compound, symmetry, method, result
K2Ca(SeO3)2, R-3m, r²SCAN, shortest Se–O distance 1.70 Å; shortest Ca–O distance 2.35 Å; shortest K–O distance 2.83 Å
pyrophyllite dehydroxylate (Al2Si4O11), -, HSE, theoretical energy gap 6.1 eV
thallium cadmium gallium fluoride (TlCdGaF6), Imma, r²SCAN, electron effective mass along a 0.78 m_e; me* along b 0.95 m_e; electron effective mass along c 1.8 m_e
intermetallic RhIr4, R-3m, r²SCAN, electronic DOS at the Fermi energy 1.01 per eV per atom
intermetallic RhPtCu2, C2/m, r²SCAN, unscreened plasma frequency 5.71 eV; root-mean-square Fermi velocity 4.21 ×10⁵ m/s; ρ0 × λ 7.62 ×10⁻¹⁶ Ω m²; minimum unscreened plasma frequency 3.88 eV; maximum plasma frequency 6.74 eV; ρλ product along the best axis 6.01 ×10⁻¹⁶ Ω m²
lithium lead fluoride (LiPbF3), R3c, r²SCAN, theoretical min. direct gap (incl. SOC) 4.47 eV
PaI4Cl, I4/m, r²SCAN + SOC, valence-band spin splitting 0.00 meV; coefficient α of the SOC-induced valence-band spin splitting 0.00 eV Å; spin-orbit-induced spin splitting in the conduction band 0.00 meV; spin-splitting coefficient α for conduction electrons 0.00 eV Å
TiVC, Pnma, r²SCAN, number of 3d electrons per titanium atom in filled states 2.8; centroid of the occupied Ti 3d PDOS (EF = 0) -1.99 eV; number of 3d electrons per vanadium atom in filled states 3.8; centroid of the occupied V 3d PDOS (EF = 0) -2.02 eV; number of 2p electrons per carbon atom in filled states 3.3; centroid of the occupied C 2p PDOS (EF = 0) -3.89 eV